Calculated properties

compound; space group; case; method; remark; result
MgYZr2C; P4/mmm; -; SCAN; -; density of states within about 0.2 eV of the Fermi level 0.610 states/eV per atom
ZnGeO3; R32; -; HISS; -; computed smallest direct gap 4.934 eV
Pb5SnS4Se2; P-3m1; -; SOGGA; -; volume 25.8 Å³/atom
Cd3MgSe4; I-42m; -; hybrid DFT (HSE06); without LO-TO splitting; highest zone-center phonon 276 cm-1
CBiO3; R-3m; -; DFT (LDA); -; volume 12.7 Å³/atom
Mg2NiSi; P63/mmc; -; MS-PBEl; doubtful: it includes the strain energy of another functional's geometry; formation energy -0.22 eV/atom
Y2TiInN; P4/mmm; on the lattice of Y2HfInN; HSE12s; -; largest spin moment on one atom 1.113 μB
Sn3PtS6Se2; P3m1; -; PET-OMat-S+D3(BJ) (machine-learned potential); -; volume 22.1 Å³/atom